Computed values

Hg2CdZnTe4 (space group I-4)
functional: r2SCAN+D4
volume: 33 Å³ per atom

Co₄Pt₅ (space group I4/mmm)
functional: r2SCAN
theoretical band gap: 0.0 eV

Mg₃Pt₂Au (space group P4/mmm), ε_biax = +1.5% in the (110) plane
functional: PBEsol
volume: 16 Å³ per atom

HgPt₃Al₈ (space group Pm3̄m)
functional: LDA
remark: without LO-TO splitting
top optical phonon: 339 cm⁻¹

NbMoGe₂ (space group Imm2)
functional: PET-OMat-S (machine-learned potential)
energy of formation: -0.1 eV per atom

YSc2GaC (space group P4/mmm)
functional: SevenNet-l3i5 (machine-learned potential)
shear modulus (Hill average): 51.79 GPa
Young's modulus (Hill average): 129.9 GPa
elastic constant C11: 195.6 GPa
elastic constant C12: 56.48 GPa
elastic constant C13: 31.73 GPa
elastic constant C33: 168.7 GPa

MoGaOCl₄ (space group C2)
functional: r2SCAN+rVV10
energy of formation: -1.3 eV per atom

SrCaAu2Ga2 (space group P-3m1), -1.5% uniaxial strain along [1-100]
functional: HSE06
theoretical band gap: 0.0 eV

SrLaAsS (space group R3m), +3.6% [112̄0]/[0001] shear strain
functional: PBEsol
lowest optical phonon at the zone centre (negative if imaginary): 92.97 cm⁻¹

Mg₄SeTe₃ (space group Pm)
functional: r2SCAN
theoretical smallest direct gap: 2.708 eV

Ti₂Sn₂O₇ (space group C2/m)
functional: HSE06
remark: doubtful: it includes the strain energy of another functional's geometry
energy of formation: -2.3 eV per atom

SnO₂ (space group I4̄)
functional: HSE06
theoretical band gap: 4.2 eV
expt.: SnO2 (P42/mnm): band gap = 3.7 eV (n-type)

InBiV2O8 (space group I-4m2)
functional: PET-MAD-S 1.6 (machine-learned potential)
remark: doubtful: the cell and its end members may not have kept one structure
energy of mixing from BiVO4 and InVO4 in the I41/amd structure: 27.06 meV/atom

Sc2Pd2CuAu (space group Amm2)
functional: HSE06
volume: 17 Å³ per atom

CuAu-ordered AgInS₂
functional: RPA@r2SCAN
energy of formation: -0.6 eV per atom

MgCdHg₂Te₄ (space group P4̄2m)
functional: PBEsol
shear modulus (Hill average): 13.30 GPa
Young's modulus (Hill average): 35.92 GPa
elastic constant C11: 51.03 GPa
elastic constant C12: 35.09 GPa
elastic constant C13: 34.64 GPa

GeBiSe₃ (space group R3̄)
functional: r2SCAN+rVV10
remark: doubtful: it includes the strain energy of another functional's geometry
energy of formation: -0.4 eV per atom

Ba₂YO₃F (space group P4/nmm)
functional: r2SCAN
volume: 19 Å³ per atom

LaZnGe₂Si (space group I4mm)
functional: MACE-MPA-0 (machine-learned potential)
bulk modulus: 68 GPa

Rh₃PtGa₂ (space group P2/m), (001) biaxial strain, ε∥ = +3%, ε⊥ = 0
functional: TPSS
theoretical band gap: 0.0 eV

V₂Ta₃ (space group R3̄m)
functional: MACE-MPA-0 (machine-learned potential)
bulk modulus: 180 GPa

Ga7P5As2 (space group R3m)
functional: SevenNet-l3i5+D3(BJ) (machine-learned potential)
shear modulus (Hill average): 35.67 GPa
Young's modulus (Hill average): 92.15 GPa
elastic constant C11: 129.6 GPa
elastic constant C12: 51.32 GPa
elastic constant C13: 40.95 GPa
elastic constant C33: 138.3 GPa

wolframite-type NiMoO₄ (space group P2/c)
functional: PET-OMat-S (machine-learned potential)
remark: not the ground state
lowest optical phonon at the zone centre (negative if imaginary): 110.4 cm⁻¹

V₅Ni (space group Cmmm)
functional: PET-OMat-S (machine-learned potential)
lowest optical phonon at the zone centre (negative if imaginary): 143.7 cm⁻¹

AlB2-type MnB₂, +1.12% [0001]/[112̄0] shear strain
functional: PBEsol+SOC
net moment: 0.0 μB per atom
expt.: unstrained MnB2 (AlB2 type, P6/mmm): saturation moment per atom = 0.0833 μB (bulk magnetic measurements)

Ba2ScAuO4 (space group P4/mmm)
functional: r2SCAN
static permittivity: 19

TaNiSi (space group F4̄3m)
functional: PBEsol
volume: 15 Å³ per atom

V₃Re₂WP₆ (space group P3̄1m)
functional: r2SCAN+SOC
density of states within about 0.4 eV of the Fermi level: 0.453 states/eV per atom
energy of mixing from VWP2 and VReP2 in the P-3m1 structure: -9.045 meV/atom

B1 AlN, ε_biax = +1% in the (001) plane
functional: WC
energy relative to the unstrained cell: 2.208 meV/atom
mean in-plane stress, positive in tension: 4.649 GPa

V₂Mn (space group I4/mmm), ε_biax = -0.5% in the (110) plane
functional: HSE06
density of states within about 0.2 eV of the Fermi level: 0.364 states/eV per atom
mean Fermi velocity: 5.859 10⁵ m/s
energy relative to the unstrained cell: 0.787 meV/atom
mean in-plane stress, positive in tension: -2.116 GPa

Hf₂ZrS₄Se₂ (space group P3m1)
functional: MACE-MPA-0+D3(BJ) (machine-learned potential)
shear modulus (Hill average): 24.16 GPa
Young's modulus (Hill average): 60.28 GPa
elastic constant C11: 137.7 GPa
elastic constant C12: 25.63 GPa
elastic constant C13: 9.74 GPa
elastic constant C33: 45.99 GPa

MoAu₆Zn (space group P4/mmm)
functional: r2SCAN
volume: 17 Å³ per atom